When trigonal AlIn2N3 in #164 is calculated with DD-r²SCANH, the calculated Eg^dir is 2.462 eV.

When wolframite-type TaScO4 in #13 (-2% uniaxial strain along [100]) is calculated with r²SCAN+D3(BJ), the strain-induced change in total energy is 2.378 meV/atom and the σ (uniaxial, tension positive) is -3.220 GPa.

When trigonal PtHfSSe3 in #156 is calculated with rVV10, the lowest q = 0 optical phonon frequency ν_opt (minus sign if imaginary) is 23.25 cm⁻¹.

When triclinic ordered AgHgPSe2.5S1.5 in #1 is calculated with r²SCAN, the mean atomic volume is 24 Å³/atom.

When rhombohedral PtSnTiS6 in #146 (at 8 GPa) is calculated with DFT-LDA, the mean atomic volume is 17 Å³/atom.

We ran r²SCAN on tetragonal Mn8Pd in #139 and found that its calculated density is 9.172 g/cm3, its mean distance to the closest neighbouring atom is 2.370 Å, its unit-cell parameter a is 7.504 Å, its c-axis length is 3.510 Å and its mean distance between the manganese site and the 12 closest atoms is 2.487 Å.

When trigonal Sn2SrGe2 in #164 is calculated with HSE12, the density of states within about 0.2 eV of the Fermi energy is 0.207 states/eV per atom.

We ran GGA-PBEsol on hexagonal HfSiC2 in #186 (at 7.5 GPa) and found that its lowest q = 0 optical phonon frequency ν_opt (minus sign if imaginary) is 36.66 cm⁻¹.

When orthorhombic ordered LaBr2I0.5Cl0.5 in #38 (at 1 GPa) is calculated with DFT-LDA, the calculated energy band gap is 2.2 eV.

When tetragonal Ga4Ti2Y in #139 is calculated with GGA-PBEsol (remark: doubtful: the average over energy may be far from the value at the Fermi level itself, and can even change the other way), the density of states within about 0.2 eV of the Fermi energy is 0.792 states/eV per atom.

We ran HSE on cubic Y4O in #221 (on the lattice of La4O) and found that its density of states within about 0.2 eV of the Fermi energy is 1.290 states/eV per atom.

We ran DFT-LDA on ZnSbI in Cmcm (remark: without LO-TO splitting) and found that its highest optical phonon frequency at Γ is 236 cm⁻¹.